According to DFT (PBEsol), AgCo3 (space group P-6m2, No. 187) has a magnetization M of 1.21 μB per atom.

At the rev-vdW-DF2 level, Ge4SSe2Te (space group Pm, No. 6) (-1.5% uniaxial deformation along [100]) shows an average volume per atom of 24.1 Å3/atom.